DFT results

Formula, Symmetry, Case, experiment, Functional, Remark, Static dielectric constant κ
BeCd3TeSe3, R3m, -, -, DFT-PBEsol, doubtful, 11.1
Cu2MgCl4, P-42m, -, -, DFT-r2SCAN, -, 5.6
rubidium hexafluorotantalate, "Fm-3m, #225", uniaxially strained by +2% along [001], -, r²SCAN+D3(BJ)-ATM, -, 3.5
ordered ZnS0.5Se0.25Te0.25, "Amm2, #38", -, -, DFT-PBEsol, doubtful, 10.4
β-bismuth oxide, -, -, "Bi2O3 (P21/c): static permittivity = 18.2 (298 K, at 2 MHz)", DFT-PBEsol, -, 35.7
silver zinc phosphate, "I-4, #82", "biaxial ε∥ = +0.8%, (001) plane", -, DFT-PBEsol, -, 7.2
Mg4Zn3O7, I4/mmm, -, -, DFT-PBEsol, -, 14.8
Cs2NaTaTeSe3, Cm, -, -, DFT-r2SCAN, -, 7.6
InAlO3, "R-3, #148", -, -, DFT-PBEsol, -, 12.1
ZnGa2Se2S2, "C2, #5", -, -, DFT-PBEsol, -, 10.4
ordered Ga0.5Al0.25In0.25P, "Cm, #8", -, -, DFT-PBEsol, doubtful, 13.9
BaCa2F6, "Immm, #71", -, -, DFT-PBEsol, -, 9.4
CsKS, "R-3m, #166", -, -, DFT-PBEsol, -, 6.9
BaSiS3, "C2/m, #12", -, -, DFT-PBEsol, -, 13.7
SrPb5Te6, "C2/m, #12", P = 1.5 GPa, -, DFT-PBEsol, doubtful, 74.2
CsLiZnS2, "C2/c, #15", -, -, DFT-PBEsol, -, 9.7
cubic boron arsenide, -, -, -, r²SCAN+D3(BJ)-ATM, -, 9.3
YGaCO, "R-3m, #166", uniaxially strained by -1.5% along [1-100], -, DFT-PBEsol, -, 20.2
ordered CdS0.6Se0.2Te0.2, "Imm2, #44", -, -, DFT-r2SCAN, doubtful, 9.9
BaCdCO3F2, "P63/m, #176", cell parameters taken from BaZnCO3F2, -, r²SCAN+D4, -, 10.6
BeO, P42/mnm, +3% biaxial strain in the (110) plane, "unstrained BeO (P63mc): static permittivity = 6.5 (ceramic, at 1 MHz)", DFT-PBEsol, -, 7.5
ordered Ba0.5Sr1.5MgSb0.5As1.5, "Cm, #8", -, -, DFT-PBEsol, doubtful, 16.4
K4H3F, I4/mmm, at 3 GPa, -, DFT-PBEsol, -, 6.0
Cs2BiOF5, "I4mm, #107", -, -, DFT-r2SCAN, -, 5.8
Li2InBS4, I-4, -, -, DFT-PBEsol, -, 8.4
Sr4YSc7O16, "Pm, #6", P = 8 GPa, -, DFT-r2SCAN, -, 16.3
zinc-blende silicon carbide, -, "+1.5% shear, axes [110] and [001]", "unstrained SiC (3C, F-43m): static permittivity = 9.7 (300 K)", DFT-PBEsol, -, 10.4
PbTi2O5, "Pmmn, #59", -, -, DFT-PBEsol, -, 26.4
Sc2InAl3N6, P-3m1, -, -, DFT-PBEsol, -, 29.6
Na3H2At, "I4/mmm, #139", "biaxial ε∥ = +1%, (001) plane", -, DFT-PBEsol, -, 10.5
Te3SeO12, P2, -, -, DFT-r2SCAN, -, 9.7
Sr2PdPtH8, C2/m, -, -, DFT-PBEsol, -, 12.4